P atom inserted into amorphous Ta4N5, inserted into the largest voids, then relaxed, average over sites by PBEsol on r2SCAN geometries (remark: not checked against measurements; a learned potential made the glass; an estimate, as the glass settled further at some sites) => E_sol vs. bulk P -0.36 eV
cubic PtAl2 in Fm-3m, boron interstitial defect, most stable site, B takes a site of Pt and pushes that atom out, B next to 8 Al, host Pt displaced off the lattice sites, B taken from α-rhombohedral B by RPBE on rescaled r2SCAN geometries (remark: not checked against measurements; the lowest interstitial has a host atom off its site, which may take a high barrier to reach; in the undisturbed crystal it would dissolve less, bind to vacancies much more strongly and perhaps move faster) => energy of solution ΔE_sol (ZPE not included) 1.50 eV
amorphous phase of Hf2Si2O5N2, one Ar atom, at the minimum-energy site of one simulation cell, centre 2.68 Å from the closest atom of the guest-free glass, closest contact Ar···O = 2.84 Å by PBE0-D3(BJ) on r2SCAN+rVV10 geometries (remark: not checked against measurements; a learned potential made the glass) => E(host + dissolved gas) − E(host) − E(free gas) 0.12 eV
hexagonal Ti2AlC in P63/mmc, rhodium-for-titanium substitution by PBEsol on r2SCAN geometries (remark: not checked against measurements) => defect formation energy of dissolved Rh, chemical potentials fixed by bulk Rh and bulk Ti 1.29 eV
orthorhombic MoN in Pnma, germanium-for-molybdenum substitution, rich limits from the elemental reference phases or the onset of spontaneous vacancy formation, neglecting secondary compound phases by RPBE on r2SCAN geometries (remark: not checked against measurements; the perfect host can distort, which makes this less sure) => defect formation energy of dissolved Ge, Mo-rich chemical potentials, bulk Ge reference 3.33 eV, defect formation energy of dissolved Ge, N-rich chemical potentials, bulk Ge reference 2.89 eV
cubic Ni3Al in Pm-3m, V_Ni–S complex, S adjacent to 8 Ni and 4 Al, including the cost of creating the Ni vacancy, relative to gas-phase S2 and pure nickel by r2SCAN (remark: not checked against measurements; run without spin, though r2SCAN would give the crystal moments) => energy of solution ΔE_sol (ZPE not included) -0.27 eV, ZPE-corrected solution energy -0.26 eV
Sn atom inserted into amorphous WN, inserted into the largest voids, then relaxed, average over sites by PBEsol on r2SCAN geometries (remark: not checked against measurements; a learned potential made the glass; an estimate, as the glass settled further at some sites; the glass settled further at some sites) => E_sol vs. bulk Sn 1.73 eV
Rh atom inserted into amorphous Na2Si2O5, charge state -1, E_F at midgap, averaged over the lowest-energy site of each cell by r2SCAN+rVV10 on r2SCAN geometries (remark: not checked against measurements; a learned potential made the glass) => E_sol vs. bulk Rh 3.92 eV, solution energy relative to an isolated Rh atom -1.87 eV
orthorhombic ZrSi2 in Cmcm, ruthenium interstitial defect by optB86b-vdW on r2SCAN geometries (remark: not checked against measurements) => E_sol(Ru) vs. bulk Ru -0.63 eV
Co atom inserted into amorphous Nb2O5, charge state +1, E_F at midgap, averaged over the lowest-energy site of each cell by DD-PBE0 on r2SCAN geometries (remark: not checked against measurements; a learned potential made the glass; an electronic state is unsure) => solution energy relative to an isolated Co atom -4.44 eV
a-SiOₓ with x = 1.5 and one extra Ge atom, charge state +2, E_F at midgap, averaged over the lowest-energy site of each cell by PBEsol on r2SCAN geometries (remark: not checked against measurements; the glass is a bond-switching model) => E_sol vs. bulk Ge 4.87 eV, solution energy relative to an isolated Ge atom 0.72 eV
hexagonal Ta2AlC in P63/mmc, zinc-for-carbon substitution by RPBE on r2SCAN geometries (remark: not checked against measurements) => defect formation energy of dissolved Zn, carbon chemical potential from diamond, Zn from its bulk 5.43 eV
Rh atom inserted into amorphous ZrSiO4, charge state -1, E_F at midgap, averaged over the lowest-energy site of each cell by r2SCAN+rVV10 on r2SCAN geometries (remark: not checked against measurements; a learned potential made the glass) => E_sol vs. bulk Rh 3.45 eV, solution energy relative to an isolated Rh atom -2.34 eV
cubic Pt in Fm-3m, sulfur interstitial defect, lowest-energy site, S referenced to gas-phase S2 by RPBE on rescaled r2SCAN geometries (remark: not checked against measurements; run without spin, though r2SCAN would give the crystal moments; the small cell strains the interstitial, raising its energy) => energy of solution ΔE_sol (ZPE not included) 1.95 eV, heat of solution with the ZPE correction calculated in r2SCAN 2.02 eV
hexagonal TaN in P-6m2, magnesium-for-tantalum substitution by optB86b-vdW on r2SCAN geometries (remark: not checked against measurements) => defect formation energy of dissolved Mg, chemical potentials fixed by bulk Mg and bulk Ta 2.37 eV
hexagonal VSi2 in P6222, nitrogen trapped by the vanadium vacancy, N neighboring 4 Si, incl. V vacancy formation, μ_N from NH3 with H2 as product, μ_V from pure V by r2SCAN+rVV10 on rescaled r2SCAN geometries (remark: not checked against measurements) => energy of solution ΔE_sol (ZPE not included) 5.25 eV, heat of solution with the ZPE correction calculated in r2SCAN 4.82 eV
an extra Ru atom in amorphous GeSe, charge +3, Fermi level at mid-gap, mean over cells' lowest sites by PBEsol on r2SCAN geometries (remark: not checked against measurements; a learned potential made the glass; charge or spin leaves the guest in some cells) => E_sol vs. bulk Ru 0.58 eV, solution energy relative to an isolated Ru atom -7.18 eV
trigonal V2N in P-31m, carbon trapped by the vanadium vacancy, C in 6-fold V coordination, displaced host N, vacancy-formation cost included, C referenced to diamond, removed V to elemental V by RPBE on rescaled r2SCAN geometries (remark: not checked against measurements; a site further from the vacancy may bind it more) => energy of solution ΔE_sol (ZPE not included) 2.41 eV
tetragonal Ru2Al3 in I4/mmm, germanium-for-aluminum substitution, lowest-energy inequivalent site, rich limits bounded by the elemental phases or spontaneous vacancy formation, competing compounds not considered by RPBE on r2SCAN geometries (remark: not checked against measurements) => defect formation energy of dissolved Ge, Ru-rich chemical potentials, bulk Ge reference -0.56 eV, defect formation energy of dissolved Ge, Al-rich chemical potentials, bulk Ge reference 0.56 eV
Sb atom inserted into amorphous AlN, charge state 0, averaged over the lowest-energy site in each cell by HSE06 on r2SCAN geometries (remark: not checked against measurements; a learned potential made the glass; charge or spin leaves the guest in some cells; the glass settled further in some cells) => solution energy relative to an isolated Sb atom 0.68 eV
HfC in Fm-3m, Ni on C's site, rich limits set by the pure elements or spontaneous vacancies, ignoring other compounds by optB86b-vdW on r2SCAN geometries (remark: not checked against measurements) => defect formation energy of dissolved Ni, Hf-rich chemical potentials, bulk Ni reference 1.90 eV, defect formation energy of dissolved Ni, C-rich chemical potentials, bulk Ni reference 3.31 eV
cubic TaC in Fm-3m, tin-for-carbon substitution by r2SCAN (remark: not checked against measurements) => defect formation energy of dissolved Sn, carbon chemical potential from diamond, Sn from its bulk 8.80 eV
IrO2 in P42/mnm, Be on Ir's site by RPBE on r2SCAN geometries (remark: not checked against measurements) => defect formation energy of dissolved Be, chemical potentials fixed by bulk Be and bulk Ir -2.59 eV
tetragonal MoSi2 in I4/mmm, potassium-for-molybdenum substitution by r2SCAN (remark: not checked against measurements; may not be converged with the cell's size) => defect formation energy of dissolved K, chemical potentials fixed by bulk K and bulk Mo 9.06 eV
an extra Ni atom in silicon-rich hydrogenated amorphous silicon nitride (SiN:H) with 13% H, charge +1, Fermi level at mid-gap, mean over cells' lowest sites by PBEsol on r2SCAN geometries (remark: not checked against measurements; the glass is a bond-switching model; the glass settled further in some cells) => E_sol vs. bulk Ni 1.42 eV, solution energy relative to an isolated Ni atom -4.04 eV
HfB2 in P6/mmm, Mo on Hf's site, rich limits set by the pure elements or spontaneous vacancies, ignoring other compounds by RPBE on r2SCAN geometries (remark: not checked against measurements; may not be converged with the cell's size) => defect formation energy of dissolved Mo, Hf-rich chemical potentials, bulk Mo reference 2.30 eV, defect formation energy of dissolved Mo, B-rich chemical potentials, bulk Mo reference -0.64 eV
WC in P-6m2, Zn on W's site by PBEsol on r2SCAN geometries (remark: not checked against measurements) => defect formation energy of dissolved Zn, chemical potentials fixed by bulk Zn and bulk W 4.87 eV
hexagonal Pd2Si in P-62m, nickel-for-palladium substitution, lowest-energy inequivalent site by RPBE on r2SCAN geometries (remark: not checked against measurements) => defect formation energy of dissolved Ni, chemical potentials fixed by bulk Ni and bulk Pd 0.27 eV
amorphous Ga2O3, one N2 molecule, at one cell's lowest site, centred 2.36 Å from the nearest atom of the undisturbed glass, closest contact N to O 2.37 Å by r2SCAN+rVV10 (remark: not checked against measurements; a learned potential made the glass) => E(host + dissolved gas) − E(host) − E(free gas) 0.78 eV, vibrational zero-point contribution to the solution energy E_sol 0.07 eV
cubic Mo3Al in Pm-3n, lithium-for-molybdenum substitution by r2SCAN (remark: not checked against measurements) => defect formation energy of dissolved Li, chemical potentials fixed by bulk Li and bulk Mo 1.88 eV
cubic Ni3Si in Pm-3m, rhenium-for-nickel substitution by PBEsol on r2SCAN geometries (remark: not checked against measurements) => defect formation energy of dissolved Re, chemical potentials fixed by bulk Re and bulk Ni 1.71 eV
Sb atom inserted into amorphous Ru37Ta37N26, inserted into the largest voids, then relaxed, average over sites by r2SCAN (remark: not checked against measurements; a learned potential made the glass) => E_sol vs. bulk Sb 0.93 eV